Simulation summary

We ran scalar-relativistic r2SCAN on an isolated neutral Ga–Hf atom pair (lowest-energy state found, with respect to the isolated atoms) (remark: not checked against measurements; lacks spin-orbit coupling, which matters here) and found that its energy relative to the separated atoms at R = 1 Å is 166.1 eV, its energy relative to the separated atoms at R = 1.1 Å is 105.1 eV, its energy relative to the separated atoms at R = 1.2 Å is 67.18 eV, its energy relative to the separated atoms at R = 1.3 Å is 43.30 eV, its energy relative to the separated atoms at R = 1.4 Å is 27.92 eV and its energy relative to the separated atoms at R = 1.5 Å is 17.99 eV.